1. RbNaLi2Te2 in P4mm: r2SCAN heat of formation -1.20 eV atom⁻¹